r²SCAN predicts that BaCa3Mg4 in P4/mmm has a N(E_F) of 0.86 per eV per atom.
r²SCAN predicts that YRhCu2 in I4/mmm has an average atomic basin volume of yttrium from Bader analysis of 13.2 Å^3, an average atomic basin volume of rhodium from Bader analysis of 19.8 Å^3 and an average atomic basin volume of copper from Bader analysis of 14.7 Å^3.
r2SCAN shifted to the HSE06 gap gives KCrSe2 in R3m, No. 160 a refractive index at 589 nm (E ⊥ c) of 3.49 and a refractive index n in the crystallographic c direction at λ = 589 nm of 2.81.
r²SCAN gives Ti3Nb2B6 in Cmmm, No. 65 an average atomic basin volume of titanium from Bader analysis of 9.0 Å^3, an average atomic basin volume of niobium from Bader analysis of 13.8 Å^3 and an average atomic basin volume of boron from Bader analysis of 9.8 Å^3.